{"formula": "Cu₃Co₄", "sg": "I4/mmm", "xc": "GGA-PBEsol", "magnetic moment [μB per atom]": 0.9}